Simulation summary

With DFT (r2SCAN), we obtain for a Zn atom (neighbours O at 1.91, 1.95 and 2.02 Å; H at 1.78 Å; nearest metal Zn at 2.95 Å; 1.78 Å from the defect) at an O vacancy holding two H (charge 0; as two H on metals; the missing O was bonded to 4 Zn; nearest metals Zn at 1.6 Å, Zn at 2.1 Å, Zn at 2.1 Å, Zn at 2.7 Å and Zn at 3.5 Å) in amorphous Ga-Zn oxide (Ga:Zn = 1:5) (remark: such values missed their lab check; a learned potential made the glass; includes a lasting rearrangement of the glass) a quadrupole coupling C_Q of ⁶⁷Zn of -18.2 MHz and a field-gradient asymmetry η of 0.57.
Calculations on a Zn atom (bonded to 4 O; to 5 O without the defect; 3.70 Å from the defect) at an O vacancy holding one H (charge -1; as H on metal; the missing O was bonded to 3 In and 2 Zn; nearest metals In at 1.8 Å, Zn at 2.1 Å, In at 2.3 Å, In at 2.8 Å and Zn at 2.9 Å) in amorphous In-Zn oxide (In:Zn = 1:2) with HSE06 on r2SCAN geometries (remark: such values missed their lab check; a learned potential made the glass; it may ionize in a larger cell; metals trap two of the electrons, and in HSE06 such forms are almost never as stable as charge +1) yield a quadrupole coupling C_Q of ⁶⁷Zn of -20.4 MHz.
With DFT (r2SCAN), we obtain for a Zn atom (bonded to 4 O; 3.63 Å from the defect) at interstitial H (charge -1; as a hydroxyl; nearest metals Zn at 2.5 Å, In at 2.8 Å, In at 3.0 Å, In at 3.1 Å and Zn at 3.2 Å) in amorphous In-Ga-Zn oxide (In:Ga:Zn = 2:1:2) (remark: such values missed their lab check; a learned potential made the glass; metals trap two of the electrons, and in HSE06 such forms are almost never as stable as charge +1) a quadrupole coupling C_Q of ⁶⁷Zn of -16.7 MHz and a field-gradient asymmetry η of 0.53.
With HSE06 on r2SCAN geometries, we obtain for a Zn atom (bonded to 4 O; 3.68 Å from the defect) at an O vacancy (charge 0; the missing O was bonded to 3 In and 1 Zn; nearest metals In at 2.2 Å, In at 2.3 Å, Zn at 2.4 Å, Zn at 3.2 Å and Zn at 3.2 Å) in amorphous indium gallium zinc oxide with an atomic ratio of In:Ga:Zn = 2:1:3 (remark: such values missed their lab check; a learned potential made the glass; it may ionize in a larger cell; includes a lasting rearrangement of the glass) a quadrupole coupling C_Q of ⁶⁷Zn of -20.9 MHz.
With HSE06 on r2SCAN geometries, we obtain for a Zn atom (bonded to 4 O at 1.95 to 2.03 Å) (the higher in coupling of 2 such) in amorphous In-Zn oxide (In:Zn = 1:5) (defect-free, quenched sample 4) (remark: such values missed their lab check; a learned potential made the glass) a quadrupole coupling C_Q of ⁶⁷Zn of 14.5 MHz.
Calculations on a Zn atom (bonded to 4 O; 2.79 Å from the defect) at an O vacancy (charge 0; the missing O was bonded to 1 In and 2 Ga; nearest metals Ga at 1.6 Å, In at 1.9 Å, Ga at 2.4 Å, Zn at 2.8 Å and In at 3.6 Å) in amorphous indium gallium zinc oxide with an atomic ratio of In:Ga:Zn = 1:2:1 with DFT (r2SCAN) (remark: such values missed their lab check; a learned potential made the glass) yield a quadrupole coupling C_Q of ⁶⁷Zn of 14.3 MHz and a field-gradient asymmetry η of 0.46.
Calculations on a Zn atom (bonded to 4 O; 3.70 Å from the defect) at an O vacancy holding one H (charge -1; as H on metal; the missing O was bonded to 4 Zn; nearest metals Zn at 1.7 Å, Zn at 2.0 Å, Zn at 2.3 Å, Zn at 2.7 Å and Zn at 3.3 Å) in amorphous Ga-Zn oxide (Ga:Zn = 1:2) with HSE06 on r2SCAN geometries (remark: such values missed their lab check; a learned potential made the glass; it may ionize in a larger cell; metals trap two of the electrons, and in HSE06 such forms are almost never as stable as charge +1; includes a lasting rearrangement of the glass) yield a quadrupole coupling C_Q of ⁶⁷Zn of 29.5 MHz.
Calculations on a Zn atom (bonded to 5 O at 2.01 to 2.19 Å) in a-InZnO (In:Zn = 5:1) (pristine structure from quench run 5) with HSE06 on r2SCAN geometries (remark: such values missed their lab check; a learned potential made the glass) yield a quadrupole coupling C_Q of ⁶⁷Zn of -9.1 MHz.
Calculations on a Zn atom (bonded to 4 O; 2.72 Å from the defect) at interstitial H (charge -1; as H on metal; nearest metals Ga at 1.6 Å, In at 2.6 Å, Ga at 2.7 Å, Zn at 2.7 Å and Ga at 2.8 Å) in amorphous In-Ga-Zn oxide (In:Ga:Zn = 2:1:1) with HSE06 on r2SCAN geometries (remark: such values missed their lab check; a learned potential made the glass; usually not the lowest form at this charge) yield a quadrupole coupling C_Q of ⁶⁷Zn of 29.7 MHz.
With DFT (r2SCAN), we obtain for a Zn atom (neighbours O at 2.00, 2.03, 2.07, 2.08 and 2.08 Å; nearest metal Zn at 2.95 Å; 2.66 Å from the defect) at interstitial H (charge +1; as a hydroxyl; nearest metals Zn at 2.4 Å, Zn at 2.5 Å, Zn at 2.7 Å, Zn at 2.8 Å and Ga at 3.1 Å) in amorphous indium gallium zinc oxide with an atomic ratio of In:Ga:Zn = 3:1:2 (remark: such values missed their lab check; a learned potential made the glass) a quadrupole coupling C_Q of ⁶⁷Zn of -16.8 MHz and a field-gradient asymmetry η of 0.68.
Calculations on a Zn atom (neighbours O at 1.89, 1.98, 2.01 and 2.48 Å; nearest metal Ga at 2.90 Å; 3.95 Å from the defect) at interstitial H (charge +1; as a hydroxyl; nearest metals Ga at 2.4 Å, Zn at 2.6 Å, Zn at 2.6 Å, Ga at 2.8 Å and Zn at 3.1 Å) in amorphous In-Ga-Zn oxide (In:Ga:Zn = 1:3:6) with DFT (r2SCAN) (remark: such values missed their lab check; a learned potential made the glass) yield a quadrupole coupling C_Q of ⁶⁷Zn of 39.7 MHz and a field-gradient asymmetry η of 0.61.
With DFT (r2SCAN), we obtain for a Zn atom (bonded to 5 O; 3.61 Å from the defect) at an O vacancy (charge 0; the missing O was bonded to 2 Ga and 1 Zn; nearest metals Ga at 1.5 Å, Ga at 1.6 Å, Zn at 2.2 Å, Zn at 3.6 Å and Zn at 3.6 Å) in amorphous indium gallium zinc oxide with an atomic ratio of In:Ga:Zn = 1:4:1 (remark: such values missed their lab check; a learned potential made the glass) a quadrupole coupling C_Q of ⁶⁷Zn of 22.1 MHz and a field-gradient asymmetry η of 0.34.
With DFT (r2SCAN), we obtain for a Zn atom (bonded to 5 O at 2.01 to 2.19 Å) in amorphous In-Ga-Zn oxide (In:Ga:Zn = 5:1:6) (defect-free, quenched sample 5) (remark: such values missed their lab check; a learned potential made the glass) a quadrupole coupling C_Q of ⁶⁷Zn of 6.9 MHz and a field-gradient asymmetry η of 0.43.
With DFT (r2SCAN), we obtain for a Zn atom (bonded to 4 O at 1.96 to 2.00 Å) (the higher in coupling of 2 such) in a-InZnO (In:Zn = 1:1) (pristine structure from quench run 6) (remark: such values missed their lab check; a learned potential made the glass) a quadrupole coupling C_Q of ⁶⁷Zn of 21.5 MHz and a field-gradient asymmetry η of 0.70.
Calculations on a Zn atom (bonded to 4 O; 3.75 Å from the defect) at interstitial H (charge -1; as a hydroxyl; nearest metals Ga at 2.5 Å, Zn at 2.5 Å, Ga at 2.6 Å, Ga at 2.7 Å and Ga at 2.9 Å) in a-GaZnO (Ga:Zn = 5:1) with LAK on r2SCAN geometries (remark: such values missed their lab check; a learned potential made the glass; metals trap two of the electrons) yield a quadrupole coupling C_Q of ⁶⁷Zn of -22.2 MHz.
With HSE06 on r2SCAN geometries, we obtain for a Zn atom (bonded to 6 O; 3.82 Å from the defect) at interstitial H (charge -1; as H on metal; nearest metals Ga at 1.7 Å, Zn at 1.8 Å, Ga at 2.2 Å, Zn at 3.0 Å and Ga at 3.1 Å) in a-GaZnO (Ga:Zn = 2:1) (remark: such values missed their lab check; a learned potential made the glass; usually not the lowest form at this charge) a quadrupole coupling C_Q of ⁶⁷Zn of 9.4 MHz.
Calculations on a Zn atom (neighbours O at 1.92, 2.06 and 2.13 Å; H at 1.56 Å; nearest metal Ga at 2.93 Å; 1.56 Å from the defect) at interstitial H (charge -1; as H on metal; nearest metals Zn at 1.6 Å, In at 2.4 Å, Ga at 2.9 Å, In at 3.0 Å and In at 3.0 Å) in amorphous indium gallium zinc oxide with an atomic ratio of In:Ga:Zn = 4:1:1 with DFT (r2SCAN) (remark: such values missed their lab check; a learned potential made the glass; usually not the lowest form at this charge) yield a quadrupole coupling C_Q of ⁶⁷Zn of -38.9 MHz and a field-gradient asymmetry η of 0.42.
With HSE06 on r2SCAN geometries, we obtain for a Zn atom (bonded to 4 O; 2.95 Å from the defect) at interstitial H (charge -1; as a hydroxyl; nearest metals Ga at 2.4 Å, In at 2.8 Å, Zn at 2.9 Å, Zn at 3.0 Å and Ga at 3.6 Å) in amorphous indium gallium zinc oxide with an atomic ratio of In:Ga:Zn = 3:2:1 (remark: such values missed their lab check; a learned potential made the glass; it may ionize in a larger cell; metals trap two of the electrons, and in HSE06 such forms are almost never as stable as charge +1; includes a lasting rearrangement of the glass) a quadrupole coupling C_Q of ⁶⁷Zn of 26.6 MHz.
With DFT (r2SCAN), we obtain for a Zn atom (bonded to 4 O at 1.94 to 2.04 Å) in amorphous In-Ga-Zn oxide (In:Ga:Zn = 1:3:2) (defect-free, quenched sample 8) (remark: such values missed their lab check; a learned potential made the glass) a quadrupole coupling C_Q of ⁶⁷Zn of 14.3 MHz and a field-gradient asymmetry η of 0.50.
Calculations on a Zn atom (bonded to 5 O at 2.00 to 2.20 Å) in a-InZnO (In:Zn = 2:1) (pristine structure from quench run 7) with DFT (r2SCAN) (remark: such values missed their lab check; a learned potential made the glass) yield a quadrupole coupling C_Q of ⁶⁷Zn of -12.6 MHz and a field-gradient asymmetry η of 0.46.
With LAK on r2SCAN geometries, we obtain for a Zn atom (neighbours O at 1.91, 2.00 and 2.05 Å; H at 1.62 Å; nearest metal Zn at 2.82 Å; 1.62 Å from the defect) at an O vacancy holding two H (charge 0; as two H on metals; the missing O was bonded to 2 Ga and 1 Zn; nearest metals Ga at 1.7 Å, Ga at 2.0 Å, Zn at 2.4 Å, Zn at 3.0 Å and Zn at 3.3 Å) in a-GaZnO (Ga:Zn = 1:1) (remark: such values missed their lab check; a learned potential made the glass) a quadrupole coupling C_Q of ⁶⁷Zn of -17.4 MHz and a field-gradient asymmetry η of 0.28.
With HSE06 on r2SCAN geometries, we obtain for a Zn atom (neighbours O at 1.90, 1.92, 2.01 and 2.08 Å; nearest metal Ga at 3.01 Å; 2.35 Å from the defect) at an O vacancy (charge +2; the missing O was bonded to 2 In, 1 Ga and 1 Zn; nearest metals In at 2.3 Å, Zn at 2.3 Å, In at 2.9 Å, Ga at 2.9 Å and Ga at 3.4 Å) in amorphous In-Ga-Zn oxide (In:Ga:Zn = 2:3:1) (remark: such values missed their lab check; a learned potential made the glass) a quadrupole coupling C_Q of ⁶⁷Zn of 27.2 MHz and a field-gradient asymmetry η of 0.87.
Calculations on a Zn atom (bonded to 4 O; 3.59 Å from the defect) at an O vacancy (charge 0; the missing O was bonded to 1 In, 1 Ga and 2 Zn; nearest metals Zn at 1.8 Å, In at 1.9 Å, Zn at 1.9 Å, Ga at 2.5 Å and Zn at 3.4 Å) in amorphous indium gallium zinc oxide with an atomic ratio of In:Ga:Zn = 1:1:2 with HSE06 on r2SCAN geometries (remark: such values missed their lab check; a learned potential made the glass) yield a quadrupole coupling C_Q of ⁶⁷Zn of 19.7 MHz.